DFT results

1. a-InGaZnO (In:Ga:Zn = 2:3:1), O atom (bonded to 1 In and 2 Ga at 1.86 to 2.10 Å), quenched, defect-free, sample ID 4: r2SCAN (remark: such values missed their lab check; a learned potential made the glass) NQCC C_Q for ¹⁷O 5.33 MHz, EFG asymmetry parameter η 0.50